DFT results

tetragonal Ba2HfO4 (barium hafnium oxide) in I4/mmm, tetragonal by PW91 (remark: doubtful: it includes the strain energy of another functional's geometry) -> formation energy per atom -3.16 eV/atom
anhydrite (CaSO4) in Cmcm by LDA -> formation energy per atom -2.54 eV/atom; vs experiment: formation enthalpy -1432.7 kJ/mol (298 K)
wurtzite AlAs in P63mc by PET-OMat-S (machine-learned potential) -> formation energy per atom -0.48 eV/atom; vs experiment: AlAs (zincblende, F-43m): formation enthalpy -116.3 kJ/mol (300 K)
anti-Ruddlesden-Popper Sr4Sb2O in I4/mmm, tetragonal by SCAN -> formation energy per atom -1.77 eV/atom
NbTi3O8 in Pmm2 by r2SCAN -> formation energy per atom -3.09 eV/atom
hexagonal Zr2CTe in P63/mmc, hexagonal by TPSS (remark: doubtful: it includes the strain energy of another functional's geometry) -> formation energy per atom -1.06 eV/atom
monoclinic Gd2Ga2Ge5 (gadolinium gallium germanide) in C2/m, monoclinic by PBE+U -> formation energy per atom -0.40 eV/atom
trigonal Pb2Ni2Te5 (lead nickel telluride) in P-3m1, trigonal by rVV10 -> formation energy per atom -0.15 eV/atom